Q: What does r2SCAN+rVV10 give for Rb₂MnZrSe₄ in Fddd?
A: The principal EFG component V_zz at the Rb site is 2.28 ×10²¹ V/m², the η of the EFG at Rb is 0.15, the Rb quadrupolar coupling constant C_Q (absolute value) is 7.35 MHz, the max. NQR freq. (Rb) is 3.69 MHz, the principal EFG component V_zz at the Mn site is -3.11 ×10²¹ V/m² and the η of the EFG at Mn is 0.10.

Task: estimate the r2SCAN meta-GGA result for Mn(H₂PO₂)₂ in R3̄.
Answer: principal EFG component V_zz at the Mn site -1.21 ×10²¹ V/m², η of the EFG at Mn 0.67, Mn quadrupolar coupling constant C_Q (absolute value) 9.65 MHz and max. NQR freq. (Mn) 2.69 MHz

Q: What does r2SCAN meta-GGA give for TaV4W3 in Pmmm?
A: The principal EFG component V_zz at the Ta site is 3.89 ×10²¹ V/m², the η of the EFG at Ta is 0.36, the Ta quadrupolar coupling constant C_Q (absolute value) is 298 MHz and the max. NQR freq. (Ta) is 63.0 MHz.

Q: What does r2SCAN+rVV10 give for C13H10CdFNO5 in P-1?
A: The principal EFG component V_zz at the N site is -6.72 ×10²¹ V/m², the η of the EFG at N is 0.13, the N quadrupolar coupling constant C_Q (absolute value) is 3.32 MHz, the max. NQR freq. (N) is 2.60 MHz, the principal EFG component V_zz at the Cd site is -11.2 ×10²¹ V/m² and the η of the EFG at Cd is 0.21.

Task: estimate the r2SCAN+rVV10 result for C₁₈H₈N₅S₂ in P2₁/m.
Answer: principal EFG component V_zz at the S site 18.9 ×10²¹ V/m², η of the EFG at S 0.21, S quadrupolar coupling constant C_Q (absolute value) 31.7 MHz and max. NQR freq. (S) 16.0 MHz

Q: What does r2SCAN meta-GGA give for Mg₂Ag₆Al in P4₂/mnm?
A: The principal EFG component V_zz at the Mg site is -0.10 ×10²¹ V/m², the η of the EFG at Mg is 0.28, the Mg quadrupolar coupling constant C_Q (absolute value) is 0.488 MHz, the max. NQR freq. (Mg) is 0.144 MHz, the principal EFG component V_zz at the Al site is -1.04 ×10²¹ V/m² and the η of the EFG at Al is 0.29.

Task: estimate the r2SCAN meta-GGA result for Y₈Sn₅Bi in I4̄.
Answer: principal EFG component V_zz at the Bi site 21.4 ×10²¹ V/m², η of the EFG at Bi 0.00, Bi quadrupolar coupling constant C_Q (absolute value) 219 MHz and max. NQR freq. (Bi) 36.5 MHz

Task: estimate the r2SCAN meta-GGA result for Zr₅Bi₃P in P6₃/mcm.
Answer: principal EFG component V_zz at the Bi site 32.7 ×10²¹ V/m², η of the EFG at Bi 0.56, Bi quadrupolar coupling constant C_Q (absolute value) 334 MHz, max. NQR freq. (Bi) 54.2 MHz, principal EFG component V_zz at the P site -0.78 ×10²¹ V/m² and η of the EFG at P 0.00

Q: What does r2SCAN+rVV10 give for Tl2MgGeCl6 in R-3?
A: The principal EFG component V_zz at the Ge site is 0.46 ×10²¹ V/m², the η of the EFG at Ge is 0.00, the Ge quadrupolar coupling constant C_Q (absolute value) is 2.18 MHz, the max. NQR freq. (Ge) is 0.363 MHz, the principal EFG component V_zz at the Cl site is 8.70 ×10²¹ V/m² and the η of the EFG at Cl is 0.05.

Task: estimate the r2SCAN+U+rVV10 result for KNa₂VBr₆ in R3.
Answer: principal EFG component V_zz at the K site 0.32 ×10²¹ V/m², η of the EFG at K 0.00, K quadrupolar coupling constant C_Q (absolute value) 0.460 MHz, max. NQR freq. (K) 0.230 MHz, principal EFG component V_zz at the V site 7.14 ×10²¹ V/m² and η of the EFG at V 0.00

Task: estimate the r2SCAN meta-GGA result for KNaV₂O₆ in C2/c.
Answer: principal EFG component V_zz at the K site -1.38 ×10²¹ V/m², η of the EFG at K 0.90, K quadrupolar coupling constant C_Q (absolute value) 2.01 MHz, max. NQR freq. (K) 1.13 MHz, principal EFG component V_zz at the Na site 0.36 ×10²¹ V/m² and η of the EFG at Na 0.53

Task: estimate the r2SCAN meta-GGA result for LiAc2SbO6 in C2/m.
Answer: principal EFG component V_zz at the Li site 0.024 ×10²¹ V/m², η of the EFG at Li 0.59, Li quadrupolar coupling constant C_Q (absolute value) 0.023 MHz, max. NQR freq. (Li) 0.012 MHz, principal EFG component V_zz at the Ac site -17.0 ×10²¹ V/m² and η of the EFG at Ac 0.83

Task: estimate the r2SCAN+rVV10 result for Ba₂SiAs₂ in P2₁/c.
Answer: principal EFG component V_zz at the Si site 1.82 ×10²¹ V/m² and η of the EFG at Si 0.87

Q: What does r2SCAN meta-GGA give for CaZn₂(AsO₄)₂·4H₂O in Pc?
A: The principal EFG component V_zz at the Ca site is 0.66 ×10²¹ V/m², the η of the EFG at Ca is 0.45, the Ca quadrupolar coupling constant C_Q (absolute value) is 0.648 MHz and the max. NQR freq. (Ca) is 0.136 MHz.

Task: estimate the r2SCAN+rVV10 result for Fr₂SnCl₆ in Fm3̄m.
Answer: principal EFG component V_zz at the Fr site 0.00 ×10²¹ V/m², principal EFG component V_zz at the Sn site 0.00 ×10²¹ V/m², principal EFG component V_zz at the Cl site 16.5 ×10²¹ V/m², η of the EFG at Cl 0.00, Cl quadrupolar coupling constant C_Q (absolute value) 32.7 MHz and max. NQR freq. (Cl) 16.3 MHz

Q: What does r2SCAN meta-GGA give for YPd₄Ge₂ in P4₂/mnm?
A: The principal EFG component V_zz at the Ge site is -1.00 ×10²¹ V/m², the η of the EFG at Ge is 0.19, the Ge quadrupolar coupling constant C_Q (absolute value) is 4.74 MHz and the max. NQR freq. (Ge) is 0.788 MHz.

Q: What does r2SCAN meta-GGA give for YAg₂Sn₂ in P4/nmm?
A: The principal EFG component V_zz at the Y site is 5.04 ×10²¹ V/m² and the η of the EFG at Y is 0.00.

Task: estimate the r2SCAN+rVV10 result for C2H8Cl2N4O2Zn in P-1.
Answer: principal EFG component V_zz at the Zn site 2.28 ×10²¹ V/m², η of the EFG at Zn 0.40, Zn quadrupolar coupling constant C_Q (absolute value) 6.72 MHz and max. NQR freq. (Zn) 1.96 MHz

Task: estimate the r2SCAN meta-GGA result for Gd2B3C2 in Cmmm.
Answer: principal EFG component V_zz at the Gd site 15.1 ×10²¹ V/m², η of the EFG at Gd 0.51, Gd quadrupolar coupling constant C_Q (absolute value) 462 MHz, max. NQR freq. (Gd) 241 MHz, principal EFG component V_zz at the C site -1.05 ×10²¹ V/m² and η of the EFG at C 0.78

Task: estimate the r2SCAN+rVV10 result for NaTlPaCl6 in P-31c.
Answer: principal EFG component V_zz at the Na site 0.073 ×10²¹ V/m², η of the EFG at Na 0.00, Na quadrupolar coupling constant C_Q (absolute value) 0.184 MHz, max. NQR freq. (Na) 0.092 MHz, principal EFG component V_zz at the Tl site 0.82 ×10²¹ V/m² and η of the EFG at Tl 0.00

Q: What does r2SCAN+rVV10 give for C₈H₂₂I₆N₂Sn₂ in C2/c?
A: The principal EFG component V_zz at the N site is 0.86 ×10²¹ V/m², the η of the EFG at N is 0.31, the N quadrupolar coupling constant C_Q (absolute value) is 0.426 MHz, the max. NQR freq. (N) is 0.353 MHz, the principal EFG component V_zz at the Sn site is -7.64 ×10²¹ V/m² and the η of the EFG at Sn is 0.19.

Q: What does r2SCAN+rVV10 give for Ge2As2Te5 in P-3m1?
A: The principal EFG component V_zz at the Ge site is 0.54 ×10²¹ V/m², the η of the EFG at Ge is 0.00, the Ge quadrupolar coupling constant C_Q (absolute value) is 2.55 MHz, the max. NQR freq. (Ge) is 0.425 MHz, the principal EFG component V_zz at the As site is -0.30 ×10²¹ V/m² and the η of the EFG at As is 0.00.

Task: estimate the r2SCAN+rVV10 result for Rb3Pb2CeS6 in C2/m.
Answer: principal EFG component V_zz at the Pb site 1.61 ×10²¹ V/m² and η of the EFG at Pb 0.51

Task: estimate the r2SCAN meta-GGA result for Ta₂Ni₄Zn₃ in P3̄m1.
Answer: principal EFG component V_zz at the Ta site 4.69 ×10²¹ V/m², η of the EFG at Ta 0.00, Ta quadrupolar coupling constant C_Q (absolute value) 360 MHz and max. NQR freq. (Ta) 77.1 MHz